DFT results

Crystal  Symmetry  Case  Functional  Remark  Defect formation energy [eV]
tetragonal Ti2Co2Ni2GaAl  P-4m2  neutral Co-on-Ga antisite defect, supercell size: 32 atoms, reference: pure elements  PET-OMat-S (machine-learned potential)  -  1.39
tetragonal Sc2Pt2In  P4/mbm  neutral Pt monovacancy, supercell size: 30 atoms, reference: pure elements  hybrid DFT (HSE06)  doubtful: it includes the strain energy of another functional's geometry  2.22
orthorhombic ordered HgS0.25Se0.75  Pmm2  neutral Se-on-S antisite defect, supercell size: 32 atoms, reference: pure elements  DFT (r2SCAN)  -  -0.06
trigonal CoIn8  P31m  neutral In monovacancy (next to 9 In), supercell of 27 atoms, under indium-rich conditions  DFT (PBEsol)  -  0.92